| formula | symmetry | system | method | result |
|---|---|---|---|---|
| silicon nitride | - | primary knock-on nitrogen atom, β phase of Si3N4, site off the 3-fold axes coordinated by 3 Si, 182 atoms, T = 0 K, knock-on along [-0.28 -0.4 0.68 1] at 27° to a bond vector from the site, aimed 0.5 Å wide of the N atom 2.8 Å ahead | r2SCAN molecular dynamics | peak kinetic energy of the most energetic secondary recoil for a primary recoil of 11.9 eV 3.3 eV; peak kinetic energy of the most energetic secondary recoil for a primary recoil of 17.2 eV 4.9 eV; peak kinetic energy of the most energetic secondary recoil for a primary recoil of 20.6 eV 5.8 eV; peak kinetic energy of the most energetic secondary recoil for a primary recoil of 24.8 eV 7.0 eV; peak kinetic energy of the most energetic secondary recoil for a primary recoil of 27.1 eV 7.6 eV; peak kinetic energy of the most energetic secondary recoil for a primary recoil of 29.7 eV 8.2 eV |
| silicon | Fd-3m, No. 227 | primary knock-on silicon atom, PKA bonded to 4 Si, 144-atom supercell, T = 0 K, recoil about 3° off [210] and 38° from the direction to a bonded neighbor, impact parameter 1.4 Å with the Si atom 3.6 Å ahead | r2SCAN molecular dynamics | peak kinetic energy of the most energetic secondary recoil for a primary recoil of 6.91 eV 2.3 eV; peak kinetic energy of the most energetic secondary recoil for a primary recoil of 9.95 eV 2.4 eV; peak kinetic energy of the most energetic secondary recoil for a primary recoil of 11.9 eV 2.5 eV; peak kinetic energy of the most energetic secondary recoil for a primary recoil of 14.3 eV 2.8 eV; peak kinetic energy of the most energetic secondary recoil for a primary recoil of 15.7 eV 2.9 eV; peak kinetic energy of the most energetic secondary recoil for a primary recoil of 17.2 eV 3.3 eV |
| AlN | P63mc | recoiling Al atom, wurtzite structure, bonded to 4 N, 192-atom cell at 0 K, kicked along [0.78 0.11 -0.89 -1], 52° from pointing at a bonded neighbour, on a line that passes 1.0 Å from the Al atom 4.2 Å ahead | r2SCAN molecular dynamics | peak kinetic energy of the most energetic secondary recoil for a primary recoil of 35.7 eV 4.8 eV; peak kinetic energy of the most energetic secondary recoil for a primary recoil of 39.1 eV 5.8 eV; peak kinetic energy of the most energetic secondary recoil for a primary recoil of 42.8 eV 6.7 eV |